{"compound": "NbAu₂", "space_group": "I4/mmm", "method": "DFT (PBEsol)", "formation enthalpy [eV per atom]": -0.17}
{"compound": "Ba₂IrNiZn₆(101̄0) surface", "space_group": "R3̄m", "system": "7.6 Å thick", "method": "r²SCAN+rVV10", "density of states N(E) averaged over approximately EF ± 0.2 eV [states/eV per atom]": 0.435}
{"compound": "NaBC(112̄0) surface", "space_group": "P6₃/mmc", "system": "7.0 Å thick", "method": "HSE06 hybrid DFT", "computed lowest direct band-gap energy E_dir [eV]": 1.792}
{"compound": "SnCo3Ge2", "space_group": "P6/mmm", "system": "Zn substituting for Sn, 1 in 6", "method": "r²SCAN+SOC", "density of states N(E) averaged over approximately EF ± 0.4 eV [states/eV per atom]": 0.632}
{"compound": "YSc₄AlN₆", "space_group": "Cm", "system": "neutral N-site vacancy (V_N) (next to 2 Al and 4 Sc), 24-atom supercell", "method": "SCAN", "computed widest gap in the density of states around EF [eV]": 0.234, "computed E_LUMO − E_HOMO [eV]": 0.000}
{"compound": "Ba₂InPbP(0 1 0) surface", "space_group": "P2₁/m", "system": "7.1 Å thick", "method": "r²SCAN+SOC", "work function φ [eV]": 3.41}
{"compound": "L10 manganese aluminum", "system": "substitutional Cd on the Al site (Cd_Al), 1-in-16 replacement", "method": "TASK", "density of states N(E) averaged over approximately EF ± 0.4 eV [states/eV per atom]": 0.513, "spin polarization near the Fermi level [%]": -49.33, "largest on-site spin moment [Bohr magnetons]": 3.595}
{"compound": "Mg2La3In", "space_group": "P4/mmm", "system": "(110) surface, 5.5 Å film", "method": "r²SCAN+rVV10", "work function φ [eV]": 3.51}
{"compound": "Sc₅AsSe₄(1 0 0) surface", "space_group": "Immm", "system": "7.6 Å thick", "method": "DFT (PBEsol)", "specific surface energy [J/m^2]": 1.06}
{"compound": "Sc₂Co₂Si", "space_group": "P1̄", "system": "neutral Co-site vacancy (V_Co), 30-atom supercell, elemental reference states", "method": "DFT (PBEsol)", "formation energy E_f [eV]": 1.59}
{"compound": "Hf5Fe4Pd", "space_group": "P4/mmm", "system": "(101) surface, 6.0 Å film", "method": "r²SCAN+rVV10", "density of states N(E) averaged over approximately EF ± 0.2 eV [states/eV per atom]": 0.687}
{"compound": "Ta₄Nb₄Mo", "system": "(110)-cut slab, thickness: approx. 14 Å, indexing: ordered cell, substitution: V for outermost Nb", "method": "DFT (PBEsol)", "density of states N(E) averaged over approximately EF ± 0.2 eV [states/eV per atom]": 1.427}